bare m-HfO$_{2}$(001) surface, surface Hf atom (bonded to 5 O, and to O of the adsorbate; 1.3 Å below the adsorbate-free surface's top heavy atom) beside intact adsorbed Mo(CO)6, adsorbate coverage of 0.95 per nm² | PBEsol ΔSCF on r2SCAN+rVV10 geometries (remark: its lab check passed, but had no case like this; the surface is metastable, as it has a lower form; a bond of the surface opens; less sure for a transition metal in a compound) | ΔE$_{B}$(Hf 4f7/2) relative to the substrate line: -0.08 eV